DFT results

MoOCl2 adsorbed on Mo/Si-terminated tetragonal MoSi2(110) by detailed balance with unit sticking on RPBE//rev-vdW-DF2 (remark: the same calculation in rev-vdW-DF2 missed its lab check on binding energies) → log10(k_des/s⁻¹) at 200 °C -8.6, log10(k_des/s⁻¹) at 300 °C -3.8, log10(k_des/s⁻¹) at 400 °C -0.4
bimolecular gas-phase exchange CuI + BH3 → CuH + BH2I by collision-limit rate theory on ωB97M-V//ωB97X-D3(BJ) (remark: not checked against measurements; no saddle was found, and the real rate may be far lower; one step's saddle wasn't found in DFT) → log10 of the upper-bound bimolecular rate constant in cm³/(molecule·s) at 100 °C (high-pressure limit) -21.9, log10 of the upper-bound bimolecular rate constant in cm³/(molecule·s) at 200 °C (high-pressure limit) -19.2, log10 of the upper-bound bimolecular rate constant in cm³/(molecule·s) at 300 °C (high-pressure limit) -17.4, log10 of the upper-bound bimolecular rate constant in cm³/(molecule·s) at 400 °C (high-pressure limit) -16.1
w-aluminum nitride, substitutional W on the Al site (W_{Al}), charge +3, atom: Al with 4 N at 1.86 to 2.02 Å, 3.2 Å from the defect by r2SCAN ΔSCF (remark: such values missed their lab check, which had only other elements) → ΔEB(Al 2p) relative to the perfect crystal 1.68 eV, initial-state contribution to the Al 2p core-level shift relative to the perfect crystal 1.71 eV, final-state relaxation contribution to the Al 2p BE shift from the perfect-lattice value -0.03 eV
amorphous SiO2 surface bearing 4.1 OH groups per nm², reaction O-H* + Ru(tmm)(CO)3 → O-Ru(CO)3(tmm·H)* (Ru(tmm)(CO)3 = tricarbonyl(trimethylenemethane)ruthenium) at a full inhibitor layer of butylphosphonic acid (bound by BuPO3H2 + OH* → PC4H10O3* + H2O; 3.4 per nm²), A = 1.45 nm² per cell by r2SCAN+rVV10 (remark: not checked against measurements; a structure isn't fully relaxed; from a constrained structure, not a true saddle; one patch of a glass that a learned potential made; the slab has a lower form) → apparent activation energy relative to the separated reactants 2.96 eV, activation barrier from the adsorbed state 3.73 eV, TS energy on the inhibited surface relative to that on the uninhibited surface, each at its best site 2.79 eV
H2 on Ru(0001) in the presence of preadsorbed EtCp (1.3 ligands/nm²), in-plane cell area 1.59 nm² by r2SCAN+rVV10//rev-vdW-DF2 (remark: the same calculation in rev-vdW-DF2 missed its lab check on clean surfaces; an adsorbed state may be short-lived; it may split as it lands; the clean surface's cell may differ in width) → change in adsorbate binding energy from the clean surface (positive = weakened, negative = strengthened) 0.03 eV
tetragonal (P42/nmc) Hf0.5Zr0.5O2:Dy with Dy at a cation-site fraction of 18.8% and compensating V_O at an O-site fraction of 4.69%, relaxed lattice parameters and positions (zero stress), one Hf13Zr13Dy6O61 SQS, no configurational averaging by GGA-PBEsol (remark: not checked against measurements; the tetragonal cell is distorted, and is tetragonal only on average; nearer to cubic than to tetragonal) → mean high-frequency relative permittivity 5.16
Si-terminated C49 ZrSi2(110) with a flat, clean surface, cut with its top layer 0.52 Å above the next (Zr) layer, primitive surface cell by r²SCAN (remark: not checked against measurements; a lower electronic state was found but not used) → proportion of electrons scattered into another band on reflection 0.14
gas-phase dissociation Fe(allyl)2⁻ → Fe(allyl) + allyl⁻ by ωB97M-V//ωB97X-D3(BJ) (remark: not checked against measurements; a ground state's spin is unsure) → ΔE of dissociation at 0 K 3.13 eV